Computed values

Within BEEF-vdW, SnCaSe₂ (R3̄m) is found to have an orientationally averaged effective hole mass (harmonic average) of 0.287 mₑ, an arithmetic mean of the Voigt and Reuss shear moduli of 27.15 GPa, a Young's modulus (Voigt–Reuss–Hill average) of 67.73 GPa, an elastic constant C11 of 77.17 GPa and an elastic constant C12 of 23.41 GPa.
Within MS-B86bl, Lu₄CS₂ (Cmmm) (remark: doubtful: it includes the strain energy of another functional's geometry) is found to have a formation enthalpy of -1.22 eV per atom.
Within PBE0-1/3, GaIn₄P₂Sb₃ (R3m) (under biaxial strain of +0.8% in the (0001) plane) is found to have a calculated smallest direct gap of 1.037 eV, an E(ε) − E(0) of 1.425 meV per atom and an average in-plane stress (σxx + σyy)/2 (tensile > 0) of 0.960 GPa.
Within LDA, AlB₃P₂Sb₂ (Cmm2) is found to have a V/N of 16.4 Å^3/atom.